Computed values

When an O atom (bonded to 1 In and 2 Ga; 3.05 Å from the defect) at an O vacancy holding one H (charge -1; as H on metal; the missing O was bonded to 2 In and 2 Zn; nearest metals In at 1.7 Å, Zn at 1.8 Å, In at 2.1 Å, Zn at 2.3 Å and Ga at 3.4 Å) in a-InGaZnO₄ at a low density of 5.24 g/cm³ is calculated with r2SCAN meta-GGA (remark: not checked against measurements; a learned potential made the glass; it may ionize in a larger cell; metals trap two of the electrons, and in HSE06 such forms are almost never as stable as charge +1; without the cell's charged background, about 0.2 eV higher per unit of positive charge; with the core hole its sign may differ), the initial-state O 1s binding-energy shift (relative to its element's mean in the defect-free film) is -0.17 eV and the initial-state O 1s binding-energy shift (relative to the same atom without the defect) is -0.19 eV.
When an O atom (bonded to 3 In and 1 Zn; 3.04 Å from the defect) at interstitial H (charge -1; as a hydroxyl; nearest metals In at 2.6 Å, Zn at 2.7 Å, In at 2.7 Å, In at 2.7 Å and In at 2.8 Å) in amorphous In-Ga-Zn-O (In:Ga:Zn = 2:1:2) is calculated with r2SCAN meta-GGA (remark: not checked against measurements; a learned potential made the glass; it may ionize in a larger cell; metals trap two of the electrons, and in HSE06 such forms are almost never as stable as charge +1; includes a lasting rearrangement of the glass; without the cell's charged background, about 0.2 eV higher per unit of positive charge; with the core hole its sign may differ), the initial-state O 1s binding-energy shift (relative to its element's mean in the defect-free film) is -0.03 eV and the initial-state O 1s binding-energy shift (relative to the same atom without the defect) is 0.02 eV.
We ran r2SCAN meta-GGA on an O atom (bonded to 1 In and 3 Zn; 3.48 Å from the defect) at an O vacancy holding one H (charge -1; as H on metal; the missing O was bonded to 3 In and 1 Zn; nearest metals In at 1.7 Å, In at 2.1 Å, In at 2.5 Å, In at 2.7 Å and Zn at 3.7 Å) in amorphous In-Ga-Zn-O (In:Ga:Zn = 3:1:2) (remark: not checked against measurements; a learned potential made the glass; it may ionize in a larger cell; metals trap two of the electrons, and in HSE06 such forms are almost never as stable as charge +1; without the cell's charged background, about 0.2 eV higher per unit of positive charge; with the core hole its sign may differ) and found that its initial-state O 1s binding-energy shift (relative to its element's mean in the defect-free film) is 0.04 eV and its initial-state O 1s binding-energy shift (relative to the same atom without the defect) is -0.21 eV.
When an O atom (bonded to 3 In and 1 Ga; 3.41 Å from the defect) at interstitial H (charge -1; as H on metal; nearest metals In at 1.9 Å, In at 1.9 Å, Zn at 3.0 Å, Ga at 3.3 Å and In at 3.4 Å) in amorphous In-Ga-Zn oxide (In:Ga:Zn = 2:2:1) is calculated with r2SCAN meta-GGA (remark: not checked against measurements; a learned potential made the glass; usually not the lowest form at this charge; without the cell's charged background, about 0.2 eV higher per unit of positive charge; with the core hole its sign may differ), the initial-state O 1s binding-energy shift (relative to its element's mean in the defect-free film) is -0.17 eV and the initial-state O 1s binding-energy shift (relative to the same atom without the defect) is 0.04 eV.
We ran r2SCAN meta-GGA on an O atom (bonded to 2 In and 1 Ga; 3.26 Å from the defect) at an O vacancy holding two H (charge +2; as one H on metal and a hydroxyl; the missing O was bonded to 1 In, 1 Ga and 2 Zn; nearest metals In at 2.0 Å, Zn at 2.2 Å, Zn at 2.4 Å, Ga at 2.6 Å and Zn at 3.5 Å) in amorphous In-Ga-Zn-O (In:Ga:Zn = 1:1:2) (remark: not checked against measurements; a learned potential made the glass; includes a lasting rearrangement of the glass; without the cell's charged background, about 0.2 eV higher per unit of positive charge; with the core hole its sign may differ) and found that its initial-state O 1s binding-energy shift (relative to its element's mean in the defect-free film) is 0.07 eV and its initial-state O 1s binding-energy shift (relative to the same atom without the defect) is -0.02 eV.
When an O atom (bonded to 3 Ga; 3.19 Å from the defect) at interstitial H (charge +1; as a hydroxyl; nearest metals Ga at 2.4 Å, Ga at 2.5 Å, Ga at 2.6 Å, Ga at 2.7 Å and Ga at 3.2 Å) in amorphous Ga2O3 is calculated with r2SCAN meta-GGA (remark: not checked against measurements; a learned potential made the glass; without the cell's charged background, about 0.2 eV higher per unit of positive charge; with the core hole its sign may differ), the initial-state O 1s binding-energy shift (relative to its element's mean in the defect-free film) is 0.15 eV and the initial-state O 1s binding-energy shift (relative to the same atom without the defect) is 0.02 eV.
We ran r2SCAN meta-GGA on an O atom (bonded to 4 In; 2.96 Å from the defect) at an O vacancy holding one H (charge -1; as H on metal; the missing O was bonded to 4 In; nearest metals In at 2.2 Å, In at 2.2 Å, In at 2.2 Å, In at 2.3 Å and In at 3.6 Å) in amorphous In-Ga-Zn-O (In:Ga:Zn = 10:1:1) (remark: not checked against measurements; a learned potential made the glass; it may ionize in a larger cell; metals trap two of the electrons, and in HSE06 such forms are almost never as stable as charge +1; without the cell's charged background, about 0.2 eV higher per unit of positive charge; with the core hole its sign may differ) and found that its initial-state O 1s binding-energy shift (relative to its element's mean in the defect-free film) is -0.19 eV and its initial-state O 1s binding-energy shift (relative to the same atom without the defect) is -0.15 eV.
When an O atom (bonded to 2 In and 1 Ga; 1.73 Å from the defect) at interstitial H (charge +1; as a hydroxyl; nearest metals Zn at 2.5 Å, In at 2.5 Å, In at 2.6 Å, Ga at 2.7 Å and In at 3.1 Å) in amorphous In-Ga-Zn oxide (In:Ga:Zn = 2:1:1) is calculated with r2SCAN meta-GGA (remark: not checked against measurements; a learned potential made the glass; without the cell's charged background, about 0.2 eV higher per unit of positive charge; with the core hole its sign may differ), the initial-state O 1s binding-energy shift (relative to its element's mean in the defect-free film) is 0.25 eV and the initial-state O 1s binding-energy shift (relative to the same atom without the defect) is 0.44 eV.
When an O atom (bonded to 1 In and 3 Zn; 2.67 Å from the defect) at interstitial H (charge -1; as H on metal; nearest metals Zn at 1.8 Å, In at 1.9 Å, Ga at 2.7 Å, In at 3.2 Å and Ga at 3.2 Å) in amorphous In-Ga-Zn-O (In:Ga:Zn = 1:3:2) is calculated with r2SCAN meta-GGA (remark: not checked against measurements; a learned potential made the glass; usually not the lowest form at this charge; without the cell's charged background, about 0.2 eV higher per unit of positive charge; with the core hole its sign may differ), the initial-state O 1s binding-energy shift (relative to its element's mean in the defect-free film) is -0.28 eV and the initial-state O 1s binding-energy shift (relative to the same atom without the defect) is -0.01 eV.
When an O atom (bonded to 3 In and 1 Zn; 3.79 Å from the defect) at an O vacancy (charge +2; the missing O was bonded to 1 In, 1 Ga and 1 Zn; nearest metals Zn at 2.1 Å, Ga at 2.4 Å, In at 2.5 Å, In at 3.0 Å and Zn at 3.0 Å) in amorphous In-Ga-Zn-O (In:Ga:Zn = 4:2:3) is calculated with r2SCAN meta-GGA (remark: not checked against measurements; a learned potential made the glass; without the cell's charged background, about 0.2 eV higher per unit of positive charge; with the core hole its sign may differ), the initial-state O 1s binding-energy shift (relative to its element's mean in the defect-free film) is -0.25 eV and the initial-state O 1s binding-energy shift (relative to the same atom without the defect) is 0.08 eV.
When an O atom (bonded to 1 Ga and 2 Zn; 3.94 Å from the defect) at interstitial H (charge +1; as a hydroxyl; nearest metals Zn at 2.4 Å, Zn at 2.4 Å, Zn at 2.5 Å, Ga at 2.6 Å and Ga at 2.7 Å) in Ga-Zn-O in the amorphous phase (Ga:Zn at. ratio 1:1) is calculated with r2SCAN meta-GGA (remark: not checked against measurements; a learned potential made the glass; includes a lasting rearrangement of the glass; without the cell's charged background, about 0.2 eV higher per unit of positive charge; with the core hole its sign may differ), the initial-state O 1s binding-energy shift (relative to its element's mean in the defect-free film) is -0.35 eV and the initial-state O 1s binding-energy shift (relative to the same atom without the defect) is -0.06 eV.